Computed values

## amorphous Ga-Zn oxide (Ga:Zn = 1:1), O atom (bonded to 2 Ga and 1 Zn; 3.28 Å from the defect) (the higher in coupling of 2 such) at an O vacancy (charge +2; the missing O was bonded to 2 Ga and 1 Zn; nearest metals Ga at 2.0 Å, Ga at 2.4 Å, Zn at 2.7 Å, Ga at 3.5 Å and Ga at 3.7 Å)
LAK on r2SCAN geometries results
remark: such values missed their lab check; a learned potential made the glass
¹⁷O C_Q: 4.81 MHz

## non-crystalline In-Zn oxide of metal composition In:Zn = 2:1, O atom (bonded to 4 In at 2.07 to 2.30 Å), pristine structure from quench run 3
r²SCAN results
remark: such values missed their lab check; a learned potential made the glass
¹⁷O C_Q: -2.69 MHz
EFG tensor asymmetry: 0.59

## amorphous mixed oxide of indium, gallium and zinc in the atomic proportions 5:1:3, O atom (bonded to 2 In and 2 Zn at 2.01 to 2.18 Å), pristine structure from quench run 5
r²SCAN results
remark: such values missed their lab check; a learned potential made the glass
¹⁷O C_Q: 1.86 MHz
EFG tensor asymmetry: 0.48

## non-crystalline Ga-Zn oxide of metal composition Ga:Zn = 5:1, O atom (bonded to 3 Ga at 1.83 to 1.95 Å), pristine structure from quench run 6
r²SCAN results
remark: such values missed their lab check; a learned potential made the glass
¹⁷O C_Q: 5.39 MHz
EFG tensor asymmetry: 0.41

## amorphous mixed oxide of indium, gallium and zinc in the atomic proportions 1:1:4, O atom (bonded to 2 In and 1 Zn; to 2 In and 2 Zn without the defect; 3.05 Å from the defect) at interstitial H (charge -1; as a hydroxyl; nearest metals Zn at 2.5 Å, Zn at 2.5 Å, In at 2.7 Å, Zn at 2.7 Å and Zn at 2.8 Å)
HSE06 on r2SCAN geometries results
remark: such values missed their lab check; a learned potential made the glass; metals trap two of the electrons, and in HSE06 such forms are almost never as stable as charge +1; includes a lasting rearrangement of the glass
¹⁷O C_Q: 5.22 MHz

## amorphous In-Ga-Zn oxide (In:Ga:Zn = 3:2:1), O atom (neighbours Ga at 1.88 Å (which has 4 O), Ga at 1.95 Å (3 O), Zn at 2.01 Å (5 O), In at 2.32 Å (5 O); 2.52 Å from the defect) at an O vacancy (charge 0; the missing O was bonded to 2 In, 1 Ga and 1 Zn; nearest metals Zn at 1.5 Å, Ga at 1.7 Å, In at 2.2 Å, In at 2.7 Å and In at 3.2 Å)
r²SCAN results
remark: such values missed their lab check; a learned potential made the glass
¹⁷O C_Q: -3.67 MHz
EFG tensor asymmetry: 0.77

## non-crystalline In-Ga oxide of metal composition In:Ga = 1:5, O atom (bonded to 3 Ga; 2.98 Å from the defect) at an O vacancy holding two H (charge +2; as one H on metal and a hydroxyl; the missing O was bonded to 1 In and 2 Ga; nearest metals Ga at 1.8 Å, Ga at 1.9 Å, In at 2.5 Å, Ga at 3.2 Å and Ga at 3.6 Å)
r²SCAN results
remark: such values missed their lab check; a learned potential made the glass; the sign means little, as η is near 1
¹⁷O C_Q: -4.90 MHz
EFG tensor asymmetry: 0.96

## amorphous In-Zn oxide (In:Zn = 1:3), O atom (bonded to 1 In and 3 Zn; 3.64 Å from the defect) at an O vacancy (charge +2; the missing O was bonded to 1 In and 3 Zn; nearest metals Zn at 2.1 Å, Zn at 2.1 Å, In at 2.5 Å, Zn at 2.8 Å and In at 3.3 Å)
LAK on r2SCAN geometries results
remark: such values missed their lab check; a learned potential made the glass
¹⁷O C_Q: -2.57 MHz

## amorphous mixed oxide of indium, gallium and zinc in the atomic proportions 3:1:1, O atom (bonded to 2 In and 1 Ga; 2.95 Å from the defect) at interstitial H (charge -1; as H on metal; nearest metals In at 1.8 Å, In at 2.3 Å, In at 2.7 Å, In at 3.0 Å and Ga at 3.2 Å)
r²SCAN results
remark: such values missed their lab check; a learned potential made the glass; usually not the lowest form at this charge
¹⁷O C_Q: 3.09 MHz
EFG tensor asymmetry: 0.80

## amorphous mixed oxide of indium, gallium and zinc in the atomic proportions 1:4:1, O atom (bonded to 1 In and 2 Ga; 3.88 Å from the defect) at interstitial H (charge -1; as a hydroxyl; nearest metals Ga at 2.3 Å, Ga at 2.4 Å, Ga at 2.6 Å, Ga at 2.7 Å and Ga at 2.8 Å)
HSE06 on r2SCAN geometries results
remark: such values missed their lab check; a learned potential made the glass; metals trap two of the electrons, and in HSE06 such forms are almost never as stable as charge +1; includes a lasting rearrangement of the glass
¹⁷O C_Q: 5.00 MHz

## non-crystalline In-Zn oxide of metal composition In:Zn = 1:2, O atom (bonded to 1 In and 3 Zn; 2.73 Å from the defect) at an O vacancy holding two H (charge +2; as one H on metal and a hydroxyl; the missing O was bonded to 1 In and 3 Zn; nearest metals Zn at 1.7 Å, In at 1.9 Å, Zn at 2.2 Å, Zn at 2.7 Å and In at 3.3 Å)
r²SCAN results
remark: such values missed their lab check; a learned potential made the glass
¹⁷O C_Q: -3.59 MHz
EFG tensor asymmetry: 0.80

## non-crystalline In-Ga oxide of metal composition In:Ga = 1:2, O atom (bonded to 1 In and 2 Ga; 3.21 Å from the defect) at interstitial H (charge +1; as a hydroxyl; nearest metals Ga at 2.5 Å, In at 2.6 Å, Ga at 2.6 Å, In at 2.7 Å and In at 2.9 Å)
LAK on r2SCAN geometries results
remark: such values missed their lab check; a learned potential made the glass
¹⁷O C_Q: 5.78 MHz

## amorphous In-Ga-Zn oxide (In:Ga:Zn = 1:2:1), O atom (bonded to 3 In and 1 Zn at 1.96 to 2.24 Å), defect-free, quenched sample 5
HSE06 on r2SCAN geometries results
remark: such values missed their lab check; a learned potential made the glass
¹⁷O C_Q: -2.20 MHz

## amorphous mixed oxide of indium, gallium and zinc in the atomic proportions 2:1:3, O atom (bonded to 1 Ga and 3 Zn at 1.86 to 2.09 Å), pristine structure from quench run 4
HSE06 on r2SCAN geometries results
remark: such values missed their lab check; a learned potential made the glass
¹⁷O C_Q: -2.05 MHz

## non-crystalline Ga-Zn oxide of metal composition Ga:Zn = 2:1, O atom (bonded to 3 Ga; 3.99 Å from the defect) at interstitial H (charge +1; as a hydroxyl; nearest metals Zn at 2.3 Å, Ga at 2.4 Å, Zn at 2.8 Å, Ga at 3.0 Å and Ga at 3.1 Å)
r²SCAN results
remark: such values missed their lab check; a learned potential made the glass
¹⁷O C_Q: 5.03 MHz
EFG tensor asymmetry: 0.48

## amorphous-phase Ga$_2$O$_3$, O atom (bonded to 3 Ga; 3.09 Å from the defect) at an O vacancy holding two H (charge 0; as two H on metals; the missing O was bonded to 3 Ga; nearest metals Ga at 1.7 Å, Ga at 2.1 Å, Ga at 2.9 Å, Ga at 3.2 Å and Ga at 3.5 Å)
r²SCAN results
remark: such values missed their lab check; a learned potential made the glass
¹⁷O C_Q: 4.22 MHz
EFG tensor asymmetry: 0.56